First-principles data

compound	space group	system	theory	result	experiment
ZrTiTe2	P-6m2	2 + 2 superlattice	r2SCAN meta-GGA	D(E) averaged from about 0.4 eV below to about 0.4 eV above E_F 0.370 states/eV per atom	-
HfZrAl	C2/m	periodic 2/2 multilayer	r2SCAN meta-GGA	average distance from Hf to its 12 nearest neighbors 3.063 Å; average distance from Zr to its 12 nearest neighbors 3.079 Å	-
CaO	-	-	HSE06 hybrid DFT	theoretical energy gap 5.33 eV	band gap = 6.9 eV (direct, from optical data)
Hg4SrBiAs	R3m	periodic 1/1 multilayer	r2SCAN meta-GGA	volume per atom 28.0 Å³ per atom	-
Sc6Ru4FeCo	Pmmm	1 + 1 superlattice	r2SCAN meta-GGA	magnetic moment 0.21 μB per atom	-
FeNiGe2	P6/mmm	1 + 1 superlattice	r2SCAN meta-GGA	D(E) averaged from about 0.4 eV below to about 0.4 eV above E_F 0.524 states/eV per atom; electron spin polarization in an energy window around E_F -1.62 %; maximum local spin moment 2.344 μ_B	-
CaAu3Ga	I4mm	-	r2SCAN meta-GGA	theoretical energy gap 0.00 eV	-
ZnCd5SeSTe4	P3m1	periodic 2/2 multilayer	DFT (PBEsol)	volume per atom 30.5 Å³ per atom	-
ordered AgInSe0.5S0.5Te	R3m	periodic 2/2 multilayer	DFT (PBEsol)	volume per atom 29.6 Å³ per atom	-
NaAgCdSeS	P3m1	periodic 1/1 multilayer	HSE06 hybrid DFT	theoretical energy gap 0.54 eV	-
LaNiSnN	P4/nmm	-	DFT-LDA	theoretical energy gap 0.00 eV	-
Cr2TiTe4	C2/m	-	r2SCAN meta-GGA	E_form -0.62 eV/atom	-
ordered Ti3Te0.5S0.5	C2/m	periodic 2/2 multilayer	MS-B86bl	D(E) averaged from about 0.4 eV below to about 0.4 eV above E_F 0.844 states/eV per atom	-
ordered Zr0.5Ti0.5Nb2Cd	P-4m2	periodic 1/1 multilayer	HISS	theoretical energy gap 0.00 eV	-
CdHgMg4S2Te3Se	Cm	2 + 2 superlattice	PET-OMAD-S (machine-learned potential)	volume per atom 28.8 Å³ per atom	-
CrFePt6	P4/mmm	periodic 1/1 multilayer	WC	magnetic moment 0.90 μB per atom	-